DFT results

Ba₂Zn₃Ag intermetallic (space group R3̄m) was studied in TPSS (remark: doubtful: it includes the strain energy of another functional's geometry), where its ΔHf equals -0.09 eV per atom.
Within mBJ, MgTlSbCl6 (space group P312) is found to have a theoretical Eg (direct) of 3.860 eV.